Computed values

| Compound | Symmetry | System | Method | Remark | Ionisation energy of the most stable surface (DD-RSH-CAM) [eV] | EA (DD-RSH-CAM) [eV] |
|---|---|---|---|---|---|---|
| SrAlGeN3(0 1 0) slab | #9 | - | DD-RSH-CAM, as a correction to r2SCAN | - | 5.53 | 0.63 |
| CaGeN2 | I-42d | (110) surface | DD-RSH-CAM, as a correction to r2SCAN | - | 5.35 | 0.77 |
| Cs8Pb7SnO12(0 1 1) slab | #6 | - | DD-RSH-CAM, as a correction to r2SCAN | a learned potential puts a cut that couldn't be used 0.31 J/m² lower | 4.62 | 0.35 |
| BaAs2N4(1 0 0) slab | #97 | - | DD-RSH-CAM, as a correction to r2SCAN | - | 7.29 | 2.23 |
| diboron triselenide(1 3 -3) slab | #9 | - | DD-RSH-CAM, as a correction to r2SCAN | - | 5.61 | 3.51 |
| Mg11Al2O2(NH)2(CN2)9Cl2(0001) slab | #164 | - | DD-RSH-CAM, as a correction to r2SCAN+rVV10 | the crystal distorts in a learned potential | 2.40 | 0.11 |
| Ge6AsN7(10-10) slab | #159 | - | DD-RSH-CAM, as a correction to r2SCAN | - | 6.03 | 2.93 |
| Li6TeS2(1 0 1) slab | #71 | - | DD-RSH-CAM, as a correction to r2SCAN | - | 5.06 | 0.98 |